AlN (P63mc) with Te on 2.78% of the N sites (1.3×10²¹ cm⁻³), periodic array of neutral dopants, at the undoped r2SCAN lattice, site symmetry m, no spin-orbit coupling
functional: r²SCAN
remark: not checked against measurements
dopant scattering potential for electrons (rms matrix element times cell volume, between states 0.63 Å⁻¹ apart and 0.80 eV from the band edge): 69 eV Å³

silicon-doped BP (F-43m) with a dopant concentration of 6.7×10²⁰ atoms/cm³ (1.56% of the boron replaced), periodic neutral impurities, r2SCAN lattice of the undoped host, spin-orbit coupling neglected
functional: r²SCAN
remark: not checked against measurements
dopant scattering potential for electrons (rms matrix element times cell volume, between states 0.69 Å⁻¹ apart and 0.04 eV from the band edge): 13 eV Å³

3C-SiC (F-43m) with O on 3.12% of the Si sites (1.5×10²¹ cm⁻³), periodic array of neutral dopants, at the undoped r2SCAN lattice, site symmetry mm2, no spin-orbit coupling
functional: HSE06 on r2SCAN geometries
remark: not checked against measurements
dopant scattering potential for electrons (rms matrix element times cell volume, between states 1.44 Å⁻¹ apart and 0.00 eV from the band edge): 26 eV Å³

Cl-substituted α-Ga2O3 (R-3c) ([Cl] = 1.3×10²¹ cm⁻³, 2.08% of O sites), periodic neutral impurities, r2SCAN lattice of the undoped host, spin-orbit coupling neglected
functional: LAK on r2SCAN geometries
remark: not checked against measurements
dopant scattering potential for electrons (rms matrix element times cell volume, between states 0.70 Å⁻¹ apart and 1.31 eV from the band edge): 2 eV Å³